Computed values

## gas-phase reaction Ta(NEtMe)5 → Ta(NHMe)(NEtMe)4 + C2H4
ωB97M(2)//PBE0-D3(BJ) results
remark: not checked against measurements
heat of reaction at 298 K (ΔH, negative if exothermic): 75.8 kJ mol⁻¹

## B4-type AlN with 25% of its cation sites occupied by Y, columnar dopant ordering along the c axis, supercell of Al36Y12N48, σij = 0 for all components
r²SCAN results
κ⊥ (static, perpendicular to c, fixed strain): 10.12
static relative permittivity εr along c at constant strain: 11.94

## [Ge(OH)(H2O)3]⁺ = [Ge(OH)2(H2O)] + H2O + H⁺ (aqueous)
ωB97M-V/C-PCM//B3LYP-D4 with no outer waters and a literature proton hydration energy results
remark: the same calculation in ωB97M-V/SMD missed its lab check
pK_a at 25 °C: -6.0

## the gas-phase dissociation AsHEt⁺ → AsEt + H⁺
ωB97M-V//ωB97X-D3(BJ) results
remark: not checked against measurements
dissociation energy (T = 0 K): 8.50 eV

## gaseous Ta(NEtMe)3, name: tris(ethylmethylamido)tantalum
r²SCAN-D4//ωB97X-D3(BJ) results
remark: not checked against measurements; the ion is at best metastable
adiabatic electron affinity EA_ad: 0.02 eV
vertical photodetachment energy of the anion: 0.19 eV

## amorphous InGaZnO4 of low density (4.75 g/cm³), H that isn't a hydroxyl's at an O vacancy holding one H (charge 0; with one electron trapped on metals)
HSE06 on r²SCAN geometries results
remark: not checked against measurements; a learned potential made the glass; such forms are almost never the stable ones; some sites may ionize in a larger cell
¹H isotropic hyperfine coupling a_iso averaged over 12 sites: 26 MHz
minimum isotropic ¹H HFCC across 12 sites: 2 MHz
highest ¹H isotropic hyperfine coupling A_iso among 12 sites: 103 MHz
1σ scatter of the ¹H Fermi contact coupling over 12 sites: 34 MHz
isotropic ¹H hyperfine coupling (mean over the 4 sites where it's bonded to 1 Ga and 1 Zn): 9 MHz
isotropic ¹H hyperfine coupling (mean over the 4 sites where it's bonded to 1 In and 1 Ga): 30 MHz

## 8-formula-unit anatase TiO2 cell containing 2 substitutional In_Ti and 2 interstitial H_i, most stable of the configurations tested, unstressed, P1 space group, axes in the ideal anatase setting with a ≤ b
PBEsol on r²SCAN+rVV10 geometries results
remark: not checked against measurements
average a-axis dynamical effective charge of oxygen: -2.77 e
bb component of the Born effective charge tensor averaged over O sites: -2.86 e
mean oxygen Born dynamical charge along c: -2.40 e
average a-axis dynamical effective charge of hydrogen: 0.96 e
bb component of the Born effective charge tensor averaged over H sites: 0.96 e
mean hydrogen Born dynamical charge along c: 0.37 e

## Al_Hf in a stack of (010)-oriented m-HfO2 between (001)-oriented TiN electrodes with an O excess of 3.7 nm⁻², in monoclinic HfO2, 10.8 Å from the outermost electrode layer at interface 2, site with 7 O nearest neighbours, areal density 9.4×10¹³ cm⁻²
HSE results
remark: one site in one model; a hybrid's energy for a metal is a doubtful reference; not checked against measurements
E_form at the electrode's EF, chemical potentials from fcc Al and hcp Hf: 2.55 eV

## monoclinic gallia, nearest-neighbor F_O–H_i pair, q = 0, 3-coordinate O site, point group C1
PBEsol at r²SCAN's lattice results
defect bond length d_H-Ga (shortest): 1.623 Å
defect bond length d_F-Ga (shortest): 1.950 Å

## hydrogen interstitial (H_i) in a-In-Ga-Zn-O with In:Ga:Zn = 2:1:3, S2 (162-atom structural model)
r²SCAN + transition-state theory results
remark: a learned potential made the glass; the activation energy is too high, to judge by measurements
activation energy Ea for diffusion of the defect with charge +1 between 100 and 400 °C: 1.21 eV
Arrhenius pre-exponential of the diffusivity as log10(D0 in cm²/s), q = +1, T = 100–400 °C: -0.9

## gas-phase reaction As(SH)3 → As(SH)2 + SH
PBE0-D3(BJ) results
reactant As-S distance to the leaving group: 2.245 Å
overall Wiberg-Mayer bond order between the leaving ligand and the rest of the complex: 0.97
k_rel (relaxed force constant) of the bond undergoing dissociation: 193 N/m
atoms-in-molecules (AIM) charge on the leaving ligand in the reactant: -0.30 e
electronic dissociation energy to unrelaxed fragments: 255 kJ mol⁻¹

## interstitial F at the L1_2 Al3Sc Σ5 (210)[001] symmetric tilt grain boundary, number of solute atoms per unit GB area = 0.89 nm⁻²
r²SCAN results
minimum F-Al internuclear distance: 1.88 Å
minimum F-Sc internuclear distance: 2.24 Å
expansion normal to the boundary relative to the clean boundary: 0.04 Å

## aq. reaction producing Si(ONH2)(OSiH3)3 + H2O from NH2OH + Si(OH)(OSiH3)3, 1 M in pure H2O, no dissociation, no explicit solvent waters
ωB97M-V/SMD//B3LYP-D4 results
remark: checked against only a few measurements
G(products) − G(reactants) at 25 °C: 11.5 kJ mol⁻¹
ΔE_rxn (electronic): -5.7 kJ mol⁻¹

## TiN (titanium mononitride) in Fm-3m, random distribution of nitrogen vacancies, 24% of N sites, equivalent to 12.0 per 100 total lattice sites
GGA-PBEsol results
N(EF): 0.49 states/(eV atom)

## aqueous [Cu(C3H2O4)(H2O)3], square pyramidal, doublet, ligand bound by 2 carboxyl O; ligand, in any protonation state: malonate
ωB97M-V/SMD//B3LYP-D4 with 12 explicit outer waters results
total IAO charge of the explicit outer hydration shell: 0.05 e

## diamond cubic silicon, point defect Mg_i, total magnetization (μB): 1 for q = +1, 0 for q = 0
HISS results
remark: depends on the cell's size; this method missed its lab check
charge-state transition level (+/0) referenced to the VBM: 1.38 eV
charge-state transition level (+/0) under the CBM: 0.03 eV
measured: Si (Fd-3m): defect level below the conduction band 0.1075 eV (for Mg, donor, interstitial Mg(0))